DFT results

formula; symmetry; method; result
thallium hafnium molybdenum oxide Tl₈HfMo₆O₂₄; C2/m; DFT (r2SCAN); "number of electrons in occupied 4d states per Mo atom 3.4; mean energy of the filled molybdenum 4d states measured from the valence band edge -3.99 eV; number of electrons in occupied 2p states per O atom 4.7; mean energy of the filled oxygen 2p states measured from the valence band edge -2.33 eV"
MgRh2Si2; I4/mmm; DFT (r2SCAN); "minimum Si–Si interatomic distance 2.35 Å; nearest-neighbour bond length d(Rh–Si) 2.36 Å; nearest-neighbour bond length d(Mg–Si) 3.07 Å"